Simulation summary

Q: What does DFT-r2SCAN give for monoclinic HfLa2N3 [C2/m]?
A: The volume is 16 Å³ per atom.

Q: What does r²SCAN+U give for triclinic VCuO4 [P-1]?
A: The formation energy is -1.5 eV per atom.